DFT results

In2AlP3 in I-4m2
functional: MACE-MPA-0 (machine-learned potential)
compression modulus: 79 GPa

cubic CsSnBr3 in Pm-3m
functional: PBEsol+D3(BJ)
remark: doubtful: differences from other cells or methods may come from unequal k-meshes, smearings or other settings
compression modulus: 23 GPa